| Formula | Symmetry | System | Theory | Result | experiment |
|---|---|---|---|---|---|
| InTe | P6_3/mmc, no. 194 | - | r²SCAN | D_calc 5.35 g/cc; formation energy with respect to competing phases -53 meV atom⁻¹; cohesive energy (E_coh) 2.81 eV per atom | InTe (I4/mcm): density 6.29 g/cm³ (298 K) |
| TiNbB4 | Pmmm, no. 47 | - | LDA | D_calc 5.95 g/cc; formation energy with respect to competing phases -3 meV atom⁻¹; DOS at the Fermi level 0.24 per eV per atom | - |
| MgZrS3 | C2/m | - | r²SCAN+rVV10 | D_calc 3.30 g/cc; formation energy with respect to competing phases 52 meV atom⁻¹; cohesive energy (E_coh) 5.10 eV per atom | - |
| La2Gd4O9 | C2/m, no. 12 | - | r²SCAN | D_calc 7.60 g/cc; formation energy with respect to competing phases 32 meV atom⁻¹; cohesive energy (E_coh) 6.98 eV per atom | - |
| CsY14Ge12Te2 | Immm, no. 71 | - | r²SCAN | D_calc 5.82 g/cc; formation energy with respect to competing phases 55 meV atom⁻¹; cohesive energy (E_coh) 4.80 eV per atom; DOS at the Fermi level 0.49 per eV per atom | - |
| CuAu6Al2 | Fmmm, no. 69 | - | r²SCAN | D_calc 14.89 g/cc; formation energy with respect to competing phases 8 meV atom⁻¹; cohesive energy (E_coh) 3.74 eV per atom; DOS at the Fermi level 0.26 per eV per atom | - |
| AlIr2O6 | P4_2/mnm, no. 136 | - | r²SCAN | D_calc 9.33 g/cc; cohesive energy (E_coh) 5.45 eV per atom; DOS at the Fermi level 0.351 per eV per atom | - |
| Dy2Ni4H | Imm2, no. 44 | - | r²SCAN | D_calc 10.01 g/cc; DOS at the Fermi level 0.468 per eV per atom | - |
| Cs3Pt | P6_3/mcm, no. 193 | - | r²SCAN+D3 | D_calc 3.27 g/cc; formation energy with respect to competing phases 116 meV atom⁻¹; DOS at the Fermi level 0.49 per eV per atom | - |
| Ti5Hg3B4CN | P3m1, no. 156 | NM calculation | r²SCAN | D_calc 8.63 g/cc; cohesive energy (E_coh) 5.34 eV per atom; DOS at the Fermi level 0.382 per eV per atom | - |
| RuPt | P4/nmm | - | r²SCAN | D_calc 17.09 g/cc; formation energy with respect to competing phases -10 meV atom⁻¹; cohesive energy (E_coh) 6.03 eV per atom; DOS at the Fermi level 0.84 per eV per atom | - |
| zinc-blende CoO | - | - | r²SCAN+U | D_calc 5.25 g/cc; formation energy with respect to competing phases -69 meV atom⁻¹ | CoO (phase not stated): density 6.45 g/cm³ (cubic) |
| Be3Sb2 | Ia-3, no. 206 | NM calculation | r²SCAN | D_calc 4.70 g/cc; cohesive energy (E_coh) 3.03 eV per atom; DOS at the Fermi level 0.012 per eV per atom | - |
| Fe6Sn2B | P-62m | - | r²SCAN | D_calc 8.12 g/cc; formation energy with respect to competing phases 171 meV atom⁻¹; cohesive energy (E_coh) 4.43 eV per atom; DOS at the Fermi level 0.40 per eV per atom | - |
| Nb3Ir3Pt2 | P4_2/n, no. 86 | - | r²SCAN | D_calc 16.65 g/cc; formation energy with respect to competing phases 70 meV atom⁻¹; cohesive energy (E_coh) 7.13 eV per atom; DOS at the Fermi level 0.54 per eV per atom | - |
| Na2TaW5N8 | P63/mmc | - | r²SCAN | D_calc 12.43 g/cc; formation energy with respect to competing phases 6 meV atom⁻¹; cohesive energy (E_coh) 6.21 eV per atom; DOS at the Fermi level 0.10 per eV per atom | - |
| Y16AlSi11 | P-4, no. 81 | - | LDA | D_calc 4.56 g/cc; formation energy with respect to competing phases 67 meV atom⁻¹; DOS at the Fermi level 0.37 per eV per atom | - |
| Y3Ir | Pnma, no. 62 | - | r²SCAN | D_calc 7.01 g/cc; formation energy with respect to competing phases 2 meV atom⁻¹; cohesive energy (E_coh) 5.47 eV per atom; DOS at the Fermi level 0.96 per eV per atom | - |
| TlRh2O4 | Fd-3m, no. 227 | - | r²SCAN | D_calc 8.58 g/cc; formation energy with respect to competing phases 45 meV atom⁻¹; cohesive energy (E_coh) 4.33 eV per atom; DOS at the Fermi level 0.28 per eV per atom | - |
| ReAu3AlSi | P4/nmm, no. 129 | - | r²SCAN | D_calc 14.86 g/cc; formation energy with respect to competing phases 9 meV atom⁻¹; cohesive energy (E_coh) 4.63 eV per atom; DOS at the Fermi level 0.21 per eV per atom | - |
| V2GeAs | P21/m | - | r²SCAN | D_calc 6.49 g/cc; formation energy with respect to competing phases 103 meV atom⁻¹; cohesive energy (E_coh) 4.42 eV per atom; DOS at the Fermi level 0.32 per eV per atom | - |
| AlSi6C6NH | P-3m1, no. 164 | - | r²SCAN+rVV10 | D_calc 3.04 g/cc; formation energy with respect to competing phases 48 meV atom⁻¹; cohesive energy (E_coh) 6.18 eV per atom | - |
| LiAsTeO6 | P-31c, no. 163 | - | r²SCAN | D_calc 5.05 g/cc; formation energy with respect to competing phases -7 meV atom⁻¹; cohesive energy (E_coh) 4.01 eV per atom | - |
| Th3Pt5 | P-62m | - | r²SCAN | D_calc 15.75 g/cc; formation energy with respect to competing phases 4 meV atom⁻¹; cohesive energy (E_coh) 7.10 eV per atom; DOS at the Fermi level 0.46 per eV per atom | - |
| (C6H8ON5)(NO3) | P-1, no. 2 | - | r²SCAN+rVV10 | D_calc 1.79 g/cc; formation energy with respect to competing phases 275 meV atom⁻¹; cohesive energy (E_coh) 4.68 eV per atom | - |
| La2AsO2 | P4_2/mnm, no. 136 | NM calculation | r²SCAN | D_calc 5.57 g/cc; cohesive energy (E_coh) 6.22 eV per atom | - |
| Y2ZnF8 | C2 | - | r²SCAN | D_calc 4.45 g/cc; cohesive energy (E_coh) 5.42 eV per atom | - |
| Ni2Cu7Be8Pb | P4/nmm, no. 129 | - | PBEsol | D_calc 7.28 g/cc; formation energy with respect to competing phases 35 meV atom⁻¹; DOS at the Fermi level 0.34 per eV per atom | - |
| Ti5B6 | Cmmm, no. 65 | - | r²SCAN | D_calc 4.59 g/cc; formation energy with respect to competing phases 3 meV atom⁻¹; cohesive energy (E_coh) 6.46 eV per atom; DOS at the Fermi level 0.36 per eV per atom | - |
| Hg3Ti5Br10 | P3m1 | - | rev-vdW-DF2 | D_calc 6.34 g/cc; formation energy with respect to competing phases 23 meV atom⁻¹ | - |
| BC9N2 | Cm, no. 8 | - | r²SCAN+U+rVV10 | D_calc 2.24 g/cc; formation energy with respect to competing phases 111 meV atom⁻¹; DOS at the Fermi level 0.05 per eV per atom | - |
| BaH2S4 | P21 | - | rev-vdW-DF2 | D_calc 3.13 g/cc | - |